Calculated properties

According to CCSD(T)//ωB97X-D3(BJ), the gas-phase ion-pair formation e⁻ + GeMe3Br → GeMe3⁺ + Br⁻ + e⁻ (remark: not checked against measurements) has a thermodynamic threshold energy at 0 K of 6.95 eV.
According to ωB97M-V//ωB97X-D3(BJ), the gas-phase dissociative ionization e⁻ + GeHFCl → GeHF⁺ + Cl + 2 e⁻ (remark: not checked against measurements) has a thermodynamic threshold energy at 0 K of 12.25 eV.
At the ωB97M-V//ωB97X-D3(BJ) level, the gas-phase dissociative electron attachment e⁻ + AlMe2(CH2Ph) → AlMe2 + CH2Ph⁻ (remark: not checked against measurements) shows a thermodynamic threshold energy at 0 K of 2.27 eV.
At the B2GP-PLYP-D3(BJ)//ωB97X-D3(BJ) level, the gas-phase dissociative electron attachment e⁻ + VMe2 → VMe + CH3⁻ (remark: not checked against measurements) shows a thermodynamic threshold energy at 0 K of 2.44 eV.
According to B2GP-PLYP-D3(BJ)//ωB97X-D3(BJ), the gas-phase dissociative ionization e⁻ + Hf(iPr)(OMe)3 → Hf(iPr)(OMe)2⁺ (rearranged) + OCH3 + 2 e⁻ (remark: not checked against measurements) has a thermodynamic threshold energy at 0 K of 10.91 eV.
According to r2SCAN-D4//ωB97X-D3(BJ), the gas-phase ion-pair formation e⁻ + 2-C4F8 → CF3CFCFCF2⁺ + F⁻ + e⁻ (parent molecule: (E)-octafluoro-2-butene) (remark: not checked against measurements) has a thermodynamic threshold energy at 0 K of 9.72 eV.
At the B2GP-PLYP-D3(BJ)//ωB97X-D3(BJ) level, the gas-phase dissociative ionization e⁻ + Nb(O)H3 → NbH3⁺ + O + 2 e⁻ (remark: not checked against measurements) shows a thermodynamic threshold energy at 0 K of 16.20 eV.
According to CCSD(T)//ωB97X-D3(BJ), the gas-phase electron-impact ion-pair formation PbH3 + e⁻ → PbH2⁺ (weakly bound complex) + H⁻ + e⁻ (remark: not checked against measurements) has a thermodynamic threshold energy at 0 K of 7.27 eV.
At the CCSD(T)//ωB97X-D3(BJ) level, dissociative electron capture by gaseous IrClBr3 to give IrBr3 + Cl⁻ (remark: not checked against measurements; a ground state's spin is unsure) shows a thermodynamic threshold energy at 0 K of -1.32 eV.
According to r2SCAN-D4//ωB97X-D3(BJ), the gas-phase dissociative electron attachment e⁻ + Zr(MeCp)(OMe) → Zr(OMe) + MeCp⁻ (remark: not checked against measurements) has a thermodynamic threshold energy at 0 K of 2.97 eV.
According to r2SCAN-D4//ωB97X-D3(BJ), dissociative electron capture by gaseous SnH2Br to give SnH2 + Br⁻ (remark: not checked against measurements) has a thermodynamic threshold energy at 0 K of -0.77 eV.
According to r2SCAN-D4//ωB97X-D3(BJ), electron-impact ion-pair formation from gas-phase CF3CH2I giving CF3CHI⁺ and H⁻ (parent molecule: 1,1,1-trifluoro-2-iodoethane) (remark: not checked against measurements) has a thermodynamic threshold energy at 0 K of 12.30 eV.